Simulation summary

With BEEF-vdW, we obtain for the (10-11) surface of PdAu2 in R-3m (13.5 Å film) (remark: doubtful: it includes the strain energy of another functional's geometry) an E_surf of 1.12 J m-2.

Calculations on a (100) slab of KFeAs in P4/nmm (5.8 Å slab) with MACE-MPA-0 (machine-learned potential) yield an E_surf of 0.30 J m-2.

With vdW-DF-C09, we obtain for a (001) slab of CrIr3 in Pmmn (9.3 Å slab) (remark: doubtful: it includes the strain energy of another functional's geometry) an E_surf of 3.77 J m-2.

With rev-vdW-DF2, we obtain for a (101) slab of Rh3Si in I4/mcm (8.6 Å slab) (remark: doubtful: it includes the strain energy of another functional's geometry) an E_surf of 2.25 J m-2.

Calculations on a (010) slab of CdHg2Zn2Se5 in Imm2 (4.2 Å slab) with r²SCAN+D4+SOC (remark: doubtful: it includes the strain energy of another functional's geometry) yield an E_surf of 0.33 J m-2.

With HSE, we obtain for a (11-20) slab of Cd3Hg2SeTe4 in R3m (4.5 Å slab) an E_surf of 0.15 J m-2.

With r²SCAN, we obtain for the (110) surface of Hf2MnIr in P4/mmm (11.2 Å film) an E_surf of 1.93 J m-2.

With PET-OMat-S (machine-learned potential), we obtain for a (10-10) slab of Au2Sn3 in R-3c (8.4 Å slab) an E_surf of 0.37 J m-2.

With AM05, we obtain for a (11-20) slab of HfZr3Sb2P2 in P3m1 (7.6 Å slab) (remark: doubtful: it includes the strain energy of another functional's geometry) an E_surf of 1.73 J m-2.

Calculations on a (001) slab of Pd6AuZn2 in Fmmm (12.0 Å slab) with r²SCAN yield an E_surf of 1.66 J m-2.

Calculations on the (11-20) surface of LaAg2Zn in R-3m (11.4 Å film) with HSE (remark: doubtful: it includes the strain energy of another functional's geometry) yield an E_surf of 0.92 J m-2.

With SCAN+rVV10, we obtain for a (0001) slab of VMo6 in R-3m (18.8 Å slab) (remark: doubtful: it includes the strain energy of another functional's geometry) an E_surf of 3.45 J m-2.